DFT results

Formula  Symmetry  Functional  Result
ScTaGa  P4/nmm  r2SCAN  mean atoms-in-molecules (AIM) charge on Sc 1.54 e; mean atoms-in-molecules (AIM) charge on Ta 0.08 e; mean atoms-in-molecules (AIM) charge on Ga -1.62 e
Ag3IrCl6F2  C2/m  r2SCAN  mean atoms-in-molecules (AIM) charge on Ag 0.86 e; mean atoms-in-molecules (AIM) charge on Ir 1.21 e; mean atoms-in-molecules (AIM) charge on Cl -0.41 e; mean atoms-in-molecules (AIM) charge on F -0.67 e